DFT (PBE) run on Fe4SeS3, sheet finished: nearest-neighbor distance averaged over all atoms = 2.183 Å, vertical height h between the lowest and highest atoms = 2.613 Å, a = 5.111 Å, average nearest-neighbor distance around S (CN = 4) = 2.166 Å, average nearest-neighbor distance around Se (CN = 4) = 2.312 Å
PET-OMat-S (machine-learned potential) run on Cd6S3SeTe2 in P3m1, #156, neutral missing S atom (site 1 of 3), vs. pure elements, 36 atoms/cell finished: formation energy = 2.5 eV
MACE-MPA-0 (machine-learned potential) run on RhNiAl2 in P4/mmm, #123 finished: volume = 13 Å3/atom
DFT (PBE) run on ThCr2Si2-type BaRu2As2 in I4/mmm, #139 finished: density of states N(E) averaged over approximately E_F ± 0.4 eV = 0.413 states/eV per atom
DFT (PBE) run on Ta3Nb3C4P2 in R32, #155 finished: ΔE_f = -0.3 eV atom⁻¹
DFT (PBE) run on CsCl-type RuZr finished: calculated band gap = 0.0 eV
DFT (PBEsol) run on SnWS3Se in P3m1, #156, Bi replacing Se, -1% (0001) epitaxial strain, dopant fraction 1/4 (remark: doubtful: it includes the strain energy of another functional's geometry) finished: substitutional energy = 2.1 eV
DFT (PBE) run on In2AsN in P-4m2, #115, Si replacing N, doped with 12.5% silicon finished: density of states N(E) averaged over approximately E_F ± 0.4 eV = 0.181 states/eV per atom
DFT (LDA) run on Bi2Sb2S3Te3 in Cm, neutral S vacancy (site 1 of 3), 30-atom cell, from the pure elements (remark: doubtful: it includes the strain energy of another functional's geometry) finished: formation energy = 2.1 eV
DFT (PBEsol) run on (11-20)-oriented wurtzite AlN surface, d_slab = 4.7 Å finished: ionization potential = 5.4 eV; vs measured: AlN (P63mc): ionisation energy = 9.5 eV (air-exposed epitaxial film, unchanged after sputter and anneal, synchrotron ARUPS)
r2SCAN+rVV10 run on CoAl, (110) film, thickness ≈ 10 Å, Pt substituted for the outermost Al (remark: doubtful) finished: workfunction = 5.4 eV
PET-OMat-S+D3(BJ) (machine-learned potential) run on Cd2MgSe3 in I-4m2 finished: volume = 28 Å3/atom
SevenNet-0 (machine-learned potential) run on (110)-oriented ordered Sn0.5Si0.5O2 surface in C2221, #20, d_slab = 10.2 Å finished: surface energy σ = 0.5 J m-2
DFT (PBE) run on 1T-HfSe2 in P-3m1, #164, sheet, 5 monolayers finished: CBM depth below vacuum = 5.1 eV
DFT (PBE) run on Be2MnCo in Fm-3m, (110) surface, 5.6 Å film finished: total magnetic moment per atom = 0.9 Bohr magnetons per atom
rev-vdW-DF2 run on WMoSe2Te2 in P3m1, #156, Cr replacing W, 1/4 substitution (remark: doubtful) finished: substitutional energy = 0.2 eV
MACE-MPA-0 (machine-learned potential) run on (110)-oriented GdLi surface in Pm-3m, #221, d_slab = 5.2 Å finished: surface energy σ = 0.7 J m-2
DFT (PBE) run on (001)-oriented Ni3Cd2Sn2 surface in C2/m, #12, d_slab = 9.8 Å finished: surface energy σ = 0.8 J m-2
r2SCAN+D3(BJ)-ATM run on (001)-oriented YSc2N3 surface in Cmcm, #63, d_slab = 4.7 Å finished: CBM depth below vacuum = 2.1 eV
vdW-DF-cx run on (001)-oriented HfTa2C3 surface in I4/mmm, #139, d_slab = 20.2 Å finished: density of states N(E) averaged over approximately E_F ± 0.2 eV = 0.336 states/eV per atom
DFT (PBEsol) run on (110)-oriented HfIrSi2 surface in Pmn21, #31, d_slab = 9.9 Å finished: workfunction = 4.8 eV
DFT (PBEsol) run on rock-salt ZrN in Fm-3m, B substituting for N, 12.5% B (remark: doubtful) finished: density of states N(E) averaged over approximately E_F ± 0.4 eV = 0.303 states/eV per atom
DFT (PBE) run on W3S5Se, neutral missing W atom (next to 4 S and 2 Se) in a sheet, supercell of 27 atoms (remark: doubtful) finished: workfunction = 5.1 eV
DFT (r2SCAN) run on In3Sn in Cmmm, #65 finished: volume = 27 Å3/atom
DFT (r2SCAN) run on Na3AgIn2 in Fd-3m, #227 finished: density of states N(E) averaged over approximately E_F ± 0.4 eV = 0.330 states/eV per atom
MACE-MPA-0 (machine-learned potential) run on Y2Si2O7 in P21/m, #11, Al replacing Si (site 2 of 2), 1/8 substitution finished: substitutional energy = 1.4 eV
PET-OMAD-S (machine-learned potential) run on Hf3Zr3SiC2N3 in Cm, #8 finished: minimum optical phonon frequency ω_min at the Γ point (imaginary modes negative) = 103.6 1/cm
DFT (PBEsol) run on MnFe3N in R-3m finished: volume = 11 Å3/atom
DFT (r2SCAN) run on InAl2N3 in P3m1, #156, neutral missing Al atom (site 3 of 4), vs. pure elements, 48 atoms/cell finished: formation energy = 9.2 eV
PBEsol0 run on ordered Zr0.25Ti0.75O2 in C222, #21, N replacing O (site 2 of 3), 1/24 substitution finished: calculated HOMO-LUMO energy gap ΔE_HL = 3.094 eV, total spin moment m_s of the cell = 1 μB, largest atomic spin magnetic moment = 0.621 μB
DFT (PBE) run on Co3O4 in Fd-3m, #227, neutral missing Co atom (4-fold site), supercell of 28 atoms (remark: doubtful) finished: total spin moment m_s of the cell = 2.976 μB
vdW-DF run on MgSiO3 in C2/m, #12 finished: calculated band gap = 4.8 eV; vs measured: MgSiO3 (enstatite, Pbca): band gap = 8.8 eV (300 K, normal-incidence specular reflectance)